Calculations on a (023) slab of FeTi₂O₅ (iron dititanate) (Cmcm, no. 63) (top layer O, then O, O and O) with r2SCAN+U yield a sphere-integrated magnetisation of the outermost iron atoms of 3.39 μ_B. With r2SCAN, we obtain for a (101̄1) slab of Ba₃FeN₃ (P6₃/m, no. 176) (top layer Ba, then Ba and N) a sphere-integrated magnetisation of the outermost iron atoms of 1.47 μ_B. Calculations on a (010) slab of Fe₃Ge₄ (C2/m, no. 12) (top layer Fe₃Ge₄, then Fe₃Ge₄) with r2SCAN yield a sphere-integrated magnetisation of the outermost iron atoms of 2.69 μ_B. With r2SCAN, we obtain for the (001) surface of Cu2MnGaS4 (I-42m) (ending in half a plane of Cu over 2 S) a sphere-integrated magnetisation of the outermost manganese atoms of 3.95 μ_B.